Computed values

According to B3LYP-D4/C-PCM, the first transition state for NH₃-assisted hydrolysis of the Si–Ge bond in Si(GeH₃)₃-GeH₃ (SiGe cluster model) in aqueous solution (3 further explicit waters, etchant at 1 mol/L, associative path; at this point: Si-O forms and H transfer) has a Si–Ge(leaving group) distance of 2.390 Å, an imag. freq. (abs. value) of 130 cm-1, a Si···O distance for the bond being formed of 2.245 Å and a bond angle between the attacking and departing groups of 84 deg.

According to B3LYP-D4/C-PCM, the first transition state in the aqueous cleavage of the Si-Ge bond of Si(GeH3)3-GeH3 (a cluster model of SiGe) by HF2⁻ with NH4⁺ (3 further explicit waters, etchant at 1 mol/L, its parts already together, direct path with no adduct; at this point: Si-F forms, Si-Ge breaks and H transfer) has a Si–Ge(leaving group) distance of 3.592 Å, an imag. freq. (abs. value) of 103 cm-1, a Si···F distance for the bond being formed of 1.688 Å and a bond angle between the attacking and departing groups of 166 deg.

At the B3LYP-D4/C-PCM level, the intermediate in the aqueous cleavage of the Si-Ge bond of Si(GeH3)(OH)2-GeH3 (a cluster model of SiGe) by HF (1 further explicit water, etchant at 1 mol/L, associative path; at this point: adduct) shows a Si–Ge(leaving group) distance of 2.397 Å, a Si–F distance to the incoming group of 1.756 Å and a bond angle between the newly attached and departing groups of 89 deg.

According to B3LYP-D4/C-PCM, the second intermediate in the aqueous cleavage of the Si-Ge bond of Si(GeH3)(OH)2-GeH3 (a cluster model of SiGe) by HF with HCl (3 further explicit waters, etchant at 1 mol/L, its parts already together, associative path; at this point: adduct) has a Si–Ge(leaving group) distance of 2.522 Å, a Si–F distance to the incoming group of 1.759 Å and a bond angle between the newly attached and departing groups of 180 deg.

At the B3LYP-D4/C-PCM level, the second intermediate in the aqueous oxidation of the Si-Ge bond of SiF3-Ge(SiH3)3 (a cluster model of SiGe) by peracetic acid (3 further explicit waters, etchant at 1 mol/L, multistep oxidation; at this point: adduct) shows a Si–Ge(leaving group) distance of 2.429 Å.

At the B3LYP-D4/C-PCM level, the SiF₃-Ge(SiH₃)₃ cluster model of SiGe at the third transition state of silicon–germanium bond scission by OH⁻ in water (3 further explicit waters, etchant at 1 mol/L, associative path; at this point: Si-O forms) shows a Si–Ge(leaving group) distance of 4.622 Å, an imag. freq. (abs. value) of 41 cm-1, a Si···O distance for the bond being formed of 2.817 Å and a bond angle between the attacking and departing groups of 76 deg.

At the B3LYP-D4/C-PCM level, the first intermediate in the aqueous cleavage of the Si-Ge bond of Si(OH)2-Ge on an edge of a ten-atom cage cut from silicon and capped with H, as on a (100) face, with Si elsewhere (a cluster model of SiGe) by HF (3 further explicit waters, etchant at 1 mol/L, associative path; at this point: adduct) shows a Si–Ge(leaving group) distance of 2.616 Å, a Si–F distance to the incoming group of 1.741 Å and a bond angle between the newly attached and departing groups of 177 deg.

According to B3LYP-D4/C-PCM, the 1st intermediate of Si-Ge cleavage by aq. OH⁻ (Si(OH)₃-Ge(SiH₃)₃, cluster model for SiGe) (3 further explicit waters, etchant at 1 mol/L, associative path; at this point: adduct) has a Si–Ge(leaving group) distance of 2.587 Å.